First-principles data

Within r²SCAN, monoclinic Ni2CrS4 (C2/m) is found to have a formation energy of -0.62 eV/atom.

Within r²SCAN, monoclinic ZnGeAsP (Cc) is found to have a formation energy of -0.26 eV/atom.

Within r²SCAN, orthorhombic ScPd2Sn2 (Pmmn) is found to have a formation energy of -0.72 eV/atom.

Within r²SCAN, orthorhombic BaCaGa4O8 (Imm2) is found to have a formation energy of -2.45 eV/atom.

tetragonal Bi7Al16TaSe32 (I4) was studied in HSEsol, where its formation energy equals -0.82 eV/atom.

Within r²SCAN, triclinic MnNb8Mo3O32 (P1) is found to have a formation energy of -2.48 eV/atom.

Within r²SCAN, orthorhombic La3AlGe (Fmmm) is found to have a formation energy of -0.60 eV/atom.

monoclinic Sc6Cu2O (C2/m) was studied in r²SCAN, where its formation energy equals -0.83 eV/atom.

Within r2SCAN+rVV10, monoclinic Si2(CN2)N2 (C2) (treated as non-magnetic) is found to have a formation energy of -0.81 eV/atom.

orthorhombic Sr3Pd2Cu3 (Cmcm) was studied in r²SCAN, where its formation energy equals -0.30 eV/atom.

monoclinic SrWN3 (C2/c) was studied in r²SCAN, where its formation energy equals -0.76 eV/atom.

orthorhombic V5Sn (Cmmm) was studied in GGA-PBEsol, where its formation energy equals -0.04 eV/atom.